Calculated properties

[ωB97X-D3(BJ)] the gas-phase oxidative addition Ir(hfac)(CO) + CH3OH → IrH(CH3O)(hfac)(CO), hfac: hexafluoroacetylacetonate: d(O–H) of the broken bond in the product = 2.84 Å, Mayer bond order (MBO) of the cleaved O–H bond in the product = 0.04, length of the newly formed Ir–O bond in the product = 1.92 Å, Ir-O Mayer BO (bond formed, product) = 0.89, length of the newly formed Ir–H bond in the product = 1.53 Å, Ir-H Mayer BO (bond formed, product) = 0.95